At the HSE06 level, half-Heusler ZrCoSb shows a calculated E_gap of 1.57 eV.
According to HSE06, Ag2CuAsS4 (I-4) has a calculated direct gap Eg^dir of 1.55 eV, a calculated E_gap with SO coupling of 1.53 eV, a volumetric mass density of 4.69 g cm⁻³ and an energy relative to the most stable decomposition products of 8 meV atom⁻¹.
According to r2SCAN, Ba2LaGaTe3Se2 (Ima2) has a bulk modulus K of 35 GPa.
At the Boltzmann equation in r2SCAN level, monoclinic WO2 (remark: without scattering by electrons) shows a ratio of κL in the most conductive direction to that in the least conductive at 300 K (Boltzmann transport, r²SCAN) of 1.17, a minimum principal component of κph(300 K) from the BTE at the r²SCAN level of 47.06 W/(m K) and a mean phonon thermal conductivity at 300 K calculated with the r2SCAN functional of 50.6 W/(m K).
According to AMSET without the carriers' screening of phonons (r2SCAN's bands fitted to HSE06's, with spin-orbit coupling), AgP2 (P2_1/c) (temperature: 600, bands: hse06, carriers: holes, doping: 19) has an AMSET thermopower at 600 K for 10¹⁹ cm⁻³ hole doping of 325 uV/K, a maximum p-type power factor at 600 K from AMSET of 32.6 μW/(cm K²), a peak thermoelectric power factor (PF) for holes along the most favorable axis calculated with AMSET at 600 K of 40.2 μW/(cm K²), a ratio of the maximum p-type power factor along the best axis to the worst-axis power factor at the same carrier concentration (AMSET, 600 K) of 2.1 and a peak p-type ZT at 600 K with an assumed lattice thermal conductivity of 1.09.
According to r2SCAN, Cs2KAg (P2_1/m) has a volumetric mass density of 2.49 g cm⁻³, a cohesive energy per atom of 1.24 eV/atom and a DOS at the Fermi level of 0.596 per eV per atom.
At the r2SCAN level, Hf3ON3 (Pm-3m) shows a total magnetic moment per atom of 0.00 μ_B/atom.
According to r2SCAN+D4, Mo4P3Te2 (P6_3/mmc) has a volumetric mass density of 7.63 g cm⁻³, an energy relative to the most stable decomposition products of 47 meV atom⁻¹ and a DOS at the Fermi level of 0.29 per eV per atom.